Task: estimate the PBE result for zhangpeishanite (BaFCl) (+1.6% biaxial strain parallel to (001)).
Answer: strain energy per atom 1.690 meV/atom and mean in-plane stress σ∥ (positive = tensile) 0.802 GPa

Q: What does PBE give for Tl6SeO6 [R-3]?
A: The density is 9.230 g/cm^3, the average nearest-neighbor distance ⟨dNN⟩ is 2.164 Å, the cell length a is 9.627 Å, the unit-cell edge length c is 9.423 Å and the ⟨dNN⟩ (Se site, 6-fold coordination) is 1.866 Å.

Q: What does LDA+U give for NaVO2 [C2/m]?
A: The total magnetic moment per atom is 0.0 Bohr magnetons per atom.

Q: What does PBE give for CsTlCl3 [No. 225]?
A: The me* is 0.30 m_e.

Q: What does SevenNet-0+D3(BJ) (machine-learned potential) give for ordered BiGa0.5Al0.5O3 [No. 187]?
A: The formation energy is -1.8 eV/atom.

As measured, CoAs (Pnma) has a formation enthalpy of -40.6 kJ/mol (298.15 K).
Q: What does WC give for NiAs-type CoAs (remark: doubtful: it includes the strain energy of another functional's geometry)?
A: The formation energy is -0.3 eV/atom.

Task: estimate the PBE result for HfVO4 [No. 65] ([001] axis strained by +2.25%, remaining dimensions unchanged).
Answer: total magnetic moment per atom 0.2 Bohr magnetons per atom

Q: What does PBE give for La5Fe6Co13 [No. 166]?
A: The formation energy is 0.0 eV/atom.

Q: What does PBE+D3(BJ) give for BiVS4 [No. 187] (+2.4% [1-100] uniaxial strain)?
A: The total magnetic moment per atom is 0.1 Bohr magnetons per atom.

Q: What does r2SCAN give for Pb4C3Ge [No. 38] (ε_biax = -3% in the (010) plane, all other strains zero)?
A: The calculated bandgap is 0.0 eV.

Q: What does LAK give for CoNi2WO6 [No. 146] (external pressure of 8 GPa)?
A: The total magnetic moment per atom is 0.3 Bohr magnetons per atom.

Q: What does r2SCAN+D3(BJ) give for Sc2InN3 [No. 164] (+1% biaxial strain parallel to (0001))?
A: The total (electronic + ionic) dielectric constant is 42.

Measurements on unstrained InGaO3 (β-Ga2O3 type, C2/m) find a band gap of 3.3 eV (approximate).
Q: What does HSE06@PBE give for InGaO3 [R32] (-1.5% biaxial strain in the (10-10) plane)?
A: The calculated direct gap Eg,dir is 3.450 eV.

Q: What does r2SCAN give for AcH2 [No. 225] (-1.5% [111] uniaxial strain)?
A: The electronic DOS in a window of about ±0.2 eV centered on the Fermi energy is 0.287 states/eV per atom, the mean Fermi speed is 5.984 10⁵ m/s, the strain energy per atom is 1.404 meV/atom and the σ_uniaxial (tensile > 0) is -1.732 GPa.

Q: What does WC give for PtCo3Ge2Si2 [No. 6]?
A: The electronic DOS in a window of about ±0.2 eV centered on the Fermi energy is 0.406 states/eV per atom.

Task: estimate the r2SCAN result for Sr2TiSnO6 [No. 123] (remark: doubtful: it includes the strain energy of another functional's geometry).
Answer: formation energy -3.0 eV/atom